Within PBEsol+D3(BJ), As substituting for Se in Mg2CuGaSe4 (I-42m) (1 in 20) (remark: doubtful: it includes the strain energy of another functional's geometry) is found to have a substitutional energy of 2.1 eV. An Os atom occupying a Fe lattice site (13-fold site) in hexagonal Fe2Si (diiron silicide) (P-62m, No. 189) (1 in 18) was studied in r2SCAN+rVV10 (remark: doubtful: it includes the strain energy of another functional's geometry), where its substitutional energy equals 0.3 eV. Within MACE-MPA-0 (machine-learned potential), an Ag atom occupying a Ta lattice site in MAX-phase Ta2GaC (1 in 16) is found to have a substitutional energy of 2.9 eV. A Si atom occupying an In lattice site (site 3 of 3) in orthorhombic ordered In0.5Ga0.375Al0.125N (Cmm2, No. 35) (1 in 8) was studied in HSE06 (remark: doubtful: it includes the strain energy of another functional's geometry), where its substitutional energy equals -1.5 eV. Within r²SCAN, a Ge atom occupying a Ga lattice site in cubic Mn2RhGa intermetallic (F-43m, No. 216) (1 in 8) (remark: not the ground state; doubtful) is found to have a substitutional energy of 0.4 eV. Within LDA, a Hf atom occupying a Zr lattice site in tetragonal ZrF4 (zirconium fluoride) (I41/amd, No. 141) (1 in 8) (remark: doubtful: it includes the strain energy of another functional's geometry) is found to have a substitutional energy of 0.0 eV. Within r2SCAN+SOC, a Ti atom occupying an Ir lattice site in D019 MoIr3 (1 in 18) (remark: doubtful: it includes the strain energy of another functional's geometry) is found to have a substitutional energy of -0.8 eV. Within r²SCAN, a Bi atom occupying a Sb lattice site in trigonal zirconium platinum antimonide (Zr6PtSb2) (P31m, No. 157) (1 in 12) is found to have a substitutional energy of 1.0 eV.